Simulation summary

Task: estimate the rev-vdW-DF2 result for the reaction Al(CH3CH(CH2)CH3)3F* → Al(CH3CH(CH2)CH3)3* + F* on Al/Ru-terminated RuAl(110) (remark: this method puts whole depositions too far uphill).
Answer: reaction energy (each species adsorbed separately) -0.25 eV

Q: What does optB88-vdW//rev-vdW-DF2 give for the reaction Hf(NH2)Br2* → Hf(NH)Br2* + H* on Hf/N-terminated HfN(100) (remark: this method puts whole depositions too far uphill)?
A: The reaction energy (each species adsorbed separately) is -0.47 eV.

Task: estimate the HSE06-D3(BJ)//r²SCAN+rVV10 result for the reaction Pb (adatom) + Si (top layer) → Pb (top layer) + Si (adatom) (an adatom's exchange into the top layer) on adsorbate-free Si0.75Ge0.25(001)-(2×1) with its in-plane lattice constrained to that of Si (−1.0%) (2.36 nm² surface cell) (remark: not checked against measurements; one random arrangement of the alloy).
Answer: reaction energy 0.39 eV

Q: What does rev-vdW-DF2 give for the surface reaction Cu(P(CH3)3)(ad) → Cu(ad) + P(CH3)3(ad) on Al/Cu-terminated η2-CuAl (001) in the b < c < a axis convention (remark: this method puts whole depositions too far uphill)?
A: The reaction energy (each species adsorbed separately) is 0.34 eV.

Q: What does HSE06-D3(BJ)//r²SCAN+rVV10 give for the ligand transfer Cl* + Htfac → tfac* + HCl (tfac = trifluoroacetylacetonate), which hands tfac to a top Hf atom (originally bonded to 4 O and 3 Cl) on surface-chlorinated monoclinic HfO2(-111) (Cl coverage: 9.2 atoms/nm²) (1.31 nm² surface cell) (remark: not checked against measurements; a far lower form of the product probably exists; includes the strain of a crowded layer)?
A: The reaction energy (from the separated reactants to the separated products) is 0.41 eV, the reaction energy (from the separated reactants to the adsorbed products, before desorption) is 0.18 eV and the desorption energy of the gaseous product is 0.23 eV.

Q: What does optB88-vdW//rev-vdW-DF2 give for the reaction MoNBr2* → MoBr2* + N* on Mo/N-terminated β-Mo2N(001) (remark: this method puts whole depositions too far uphill)?
A: The reaction energy (each species adsorbed separately) is -0.11 eV.

Task: estimate the RPBE//rev-vdW-DF2 result for the elementary step Si3H8* → SiH3SiH2SiH2* + H* on the Si termination of tetragonal MoSi2(112) at 6.5 nm⁻² Br precoverage (surface cell area 1.24 nm²) (remark: not checked against measurements; the surface itself rearranges; the layer rearranges into a higher form than its reference, and a lower one may exist; the layer has a lower arrangement that the search missed).
Answer: reaction energy (each species adsorbed separately) 0.70 eV

Task: estimate the PBE0-D3(BJ) on r²SCAN+rVV10 geometries result for the reaction Nb-O + H2S → Nb-SH + H-O of one molecule with one Nb-O bond in non-crystalline Nb2O5 (one site chosen for a low-lying TS, d(Nb–O) = 2.01 Å, ∠Nb–O–Nb = 151°, 5 O on the attacked Nb, 2 Nb on the leaving O) (remark: the same calculation in r2SCAN+rVV10 missed its lab check on reaction energies; a learned potential made the glass; other bonds change too; the search is unsure in glasses with a metal; the attacked bond doesn't fully break).
Answer: reaction energy (from the free gas and the empty glass, negative if favourable) -0.54 eV

Task: estimate the rev-vdW-DF2 on r²SCAN+rVV10 geometries result for the reaction Si-O + NH3 → Si-NH2 + H-O of one molecule with one Si-O bond in non-crystalline Zn2SiO4 (for cleavage of one typical Si–O bond of length 1.61 Å, Si center bound to 4 O, departing O bound to 1 Si and 2 Zn, angles at O of 108° and 143° to the bond) (remark: the same calculation in r2SCAN+rVV10 missed its lab check on reaction energies; a learned potential made the glass; other bonds change too; the search is unsure in glasses with a metal; the attacked bond doesn't fully break).
Answer: reaction energy (from the free gas and the empty glass, negative if favourable) 1.05 eV

Q: What does r²SCAN+rVV10//rev-vdW-DF2 give for CHC(O)CC(O)O* → CC(O)CC(O)O* + H* on Ir(100) (remark: not checked against measurements)?
A: The reaction energy (each species adsorbed separately) is 0.14 eV.

Q: What does RPBE//rev-vdW-DF2 give for the reaction C2H6* → 2 CH3* on Sc/Si-terminated ScSi(010) (axes c < a < b) (remark: not checked against measurements)?
A: The reaction energy (each species adsorbed separately) is 0.06 eV.

Q: What does RPBE//rev-vdW-DF2 give for the reaction N2H4* → 2 NH2* on Mo(110) precovered with 5.3 Cl per nm² (1.12 nm² cell) (remark: not checked against measurements)?
A: The reaction energy (each species adsorbed separately) is -2.16 eV.

Q: What does r²SCAN+rVV10 give for the reaction In-O + HF → In-F + H-O of one molecule with one In-O bond in non-crystalline InGaZnO4 (one 2.15-Å bond chosen as typical, the In under attack bonded to 5 O, the departing O to 1 Ga, 1 Zn and 2 In at 105°, 106° and 120° to that bond) (remark: this method missed its lab check on reaction energies; a learned potential made the glass; other bonds change too; the search is unsure in glasses with a metal; the molecule falls apart with no barrier; the attacked bond doesn't fully break)?
A: The reaction energy (from the free gas and the empty glass, negative if favourable) is 0.01 eV.

Q: What does RPBE//rev-vdW-DF2 give for conversion of the ring species cyclo[C(O)CH2CH2CHCHCH2CH2CH]* to cyclo[C(O)CH2CH2CCHCH2CH2CH]* with release of H* onto Pt(111) (remark: not checked against measurements)?
A: The reaction energy (each species adsorbed separately) is 0.16 eV.

Task: estimate the r²SCAN+rVV10 result for the etch step (*Ge)GeBr3 + Br2(g) → *GeBr + GeBr4(g) (Br2 breaking the last Ge-Ge back bond) on Ge(111) with a monolayer of H (one on each outermost Ge atom) (1.25 nm² surface cell) (remark: not checked against measurements).
Answer: reaction energy (from the separated reactants to the separated products) -1.69 eV

Task: estimate the optB88-vdW//rev-vdW-DF2 result for the dissociation of adsorbed CH3OH into adsorbed CH2OH and H on CO-precovered Ru(10-15) (8.9 CO per nm²) (surface cell area 1.35 nm²) (remark: not checked against measurements; the search may have missed a lower arrangement of the layer).
Answer: reaction energy (each species adsorbed separately) 0.45 eV

Task: estimate the r²SCAN+rVV10 result for the reaction O-Ti(NMe2)3* + H2O → O-Ti(NMe2)2(OH)* + HNMe2 (co-reactant's ligand exchange; following O-H* + Ti(NMe2)4 → O-Ti(NMe2)3* + HNMe2; the grafted Ti is bonded to two O and one OH of the surface) on OH-terminated amorphous Ta2O5 (4.7 OH/nm²) (1.27 nm² surface cell) (remark: not checked against measurements; one patch of a glass that a learned potential made; other bonds change too).
Answer: reaction energy (from the separated reactants to the separated products) -0.32 eV, reaction energy (from the separated reactants to the adsorbed products, before desorption) -1.06 eV and desorption energy of the gaseous product 0.74 eV

Q: What does RPBE//rev-vdW-DF2 give for the elementary step SiH2I2* → SiH2I* + I* on the Si termination of tetragonal WSi2(112) at 6.4 nm⁻² Br precoverage (surface cell area 1.24 nm²) (remark: not checked against measurements; the surface itself rearranges; the layer rearranges into a higher form than its reference, and a lower one may exist; the layer has a lower arrangement that the search missed)?
A: The reaction energy (each species adsorbed separately) is 1.70 eV.

Q: What does rev-vdW-DF2 give for the reaction Zr(MeCp)* + H* → Zr* + MeCpH* on Si-terminated ZrSi2(021) (axes c < a < b) (MeCpH: 1-methylcyclopentadiene) (remark: this method puts whole depositions too far uphill)?
A: The reaction energy (each species adsorbed separately) is 1.96 eV.

Q: What does RPBE//rev-vdW-DF2 give for Si2H6* → 2 SiH3* on Si-terminated Mo3Si(110) with 7.4 nm⁻² of preadsorbed Br (surface cell area 1.35 nm²) (remark: not checked against measurements; the layer rearranges into a higher form than its reference, and a lower one may exist; an adsorbed state may be short-lived)?
A: The reaction energy (each species adsorbed separately) is 2.08 eV.

Q: What does r²SCAN+rVV10 give for the reaction O-H* + SiH3(NiPr2) → O-SiH3* + HNiPr2 (first ligand exchange) on hydroxylated β-Ga2O3(010) with 5.8 terminal OH nm⁻² plus 5.8 bridging OH nm⁻² (1.37 nm² supercell) (remark: not checked against measurements; other bonds change too)?
A: The reaction energy (from the separated reactants to the separated products) is -0.69 eV, the reaction energy (from the separated reactants to the adsorbed products, before desorption) is -1.23 eV and the desorption energy of the gaseous product is 0.54 eV.

Q: What does HSE06-D3(BJ)//r²SCAN+rVV10 give for the reaction CH3* + H* → CH4(g) (recombinative desorption) at two neighbouring top atoms (N-CH3 and N-H) on H-terminated InN(000-1) apart from the reaction site (75% H coverage of the top-layer atoms, lateral cell area 1.30 nm²) (remark: not checked against measurements; its electronic state is in doubt)?
A: The reaction energy (to the adsorbed products, before desorption) is 3.68 eV and the desorption energy of the gaseous product is 0.17 eV.

Task: estimate the HSE06-D3(BJ)//r²SCAN+rVV10 with a CCSD(T) cluster correction result for the etch step (*Si)(*SiH)SiF2 + F2(g) → (*Si)SiF3 + *SiHF (F2 breaking the Si-Si chain bond; once the site has reacted with 1 HF) on Si(110) with a monolayer of H (one on each outermost Si atom) (1.25 nm² surface cell) (remark: not checked against measurements; the molecule's second half may instead land elsewhere or escape).
Answer: reaction energy (from the separated reactants to the product) -7.66 eV

Q: What does r²SCAN+rVV10//rev-vdW-DF2 give for H loss from Si2H6* to give SiH3SiH2* and H* on the Si-terminated (10-12) facet of TaSi2 already carrying 6.5 I adatoms per nm² (surface cell area 1.53 nm²) (remark: not checked against measurements; the surface itself rearranges; an adsorbed state may be short-lived; the search may have missed a lower arrangement of the layer)?
A: The reaction energy (each species adsorbed separately) is 0.94 eV.